First-principles data

Calculations on PtTe (platinum telluride) in R-3m (wavelength: 633, thickness: 10) with r²SCAN+rVV10, from the optical spectrum yield a ħω_p (Drude) of 6.24 eV.

Calculations on NiAs-type VP in P6_3/mmc with r²SCAN, from the optical spectrum yield a ħω_p (Drude) of 2.54 eV.